First-principles data

According to DFT-r2SCAN, the (116) surface of Sr3Cd8Ge4 (space group #139) (outermost layer CdGe2, subsurface Sr3Cd6) has a tensile surface stress averaged over directions of 1.1 N/m.
According to DFT-r2SCAN, a random alloy of Zr0.875Ru0.125O2 (space group P21/c) has a formation energy of -3.37 eV/atom.
At the DFT-r2SCAN level, the (110) surface of Gd3ScO (space group #221) (outermost layer half a plane of Gd, subsurface GdScO) shows a work function of 2.94 eV.
At the DFT-r2SCAN level, the (100) surface of TaV4W (space group #216) (outermost layer half a plane of Ta, subsurface 2 V) shows a tensile surface stress averaged over directions of 3.7 N/m.
At the DD-RSH-CAM level, F vacancy in LiTaF6 (space group R-3) shows a transition level above valence band (+1/0) of 9.43 eV, a transition level below conduction band (+1/0) of 3.59 eV, a transition level above valence band (0/-1) of 12.64 eV and a transition level below conduction band (0/-1) of 0.39 eV.
At the DFT-HSE06 level, the (001) surface of Ba3In2O5Cl2 (space group #139) (outermost layer Cl, subsurface Ba, from the bulk band edges) shows an electron affinity of 3.26 eV.
According to DFT-HSE06, the point defect H(i) in CuAu-ordered CuAlS2 has a transition level above valence band (+1/-1) of 1.10 eV and a transition level below conduction band (+1/-1) of 1.66 eV.
According to r2SCAN+rVV10, the (0001) surface of Sb4Se3 (space group #166) (outermost layer Se, subsurface Sb and, on the other side, outermost layer Sb, subsurface Sb) has a mean surface energy of 0.19 J/m², a cleavage energy of 23.9 meV/Å² and a mean tensile surface stress averaged over directions of 0.6 N/m.